crystal, symmetry, method, result
"Si: silicon with 1 Ge and 1 Sb added, and 3 Si removed, in charge state −1, structure 855f07", -, PBEsol, E − E_start -1.20 eV
Tl2PdCl3F, Amm2, r2SCAN+rVV10, hole effective mass in the heaviest direction 0.66 m0; separation ΔE between the top valence band and the next lower band at the hole band edge 0.64 eV; minimum energy separation to the next conduction band for states near the CBM 2.35 eV; minimum splitting between the top two valence bands near the VBM 0.55 eV